Ti3VZn4 [Pmmm] was studied in r2SCAN + spin-orbit coupling, where its magnetocrystalline anisotropy constant equals 0.025 MJ/m³ and its magnetic anisotropy energy (MAE) equals 0.019 meV per magnetic atom. Within DFT (r2SCAN), CsIrO6W [Imma] is found to have an electric field gradient (EFG) Vzz at iridium nuclei of -32.0 ×10²¹ V/m² and an iridium electric field gradient (EFG) asymmetry parameter of 0.47.